Simulation summary

r2SCAN meta-GGA gives GB diffusion of O in the Σ5 (310)[001] symmetric tilt GB of fcc Au (remark: this method missed its lab check) a segregation energy referenced to the solute's lowest-energy site in bulk Au (negative values favor segregation) of -0.58 eV.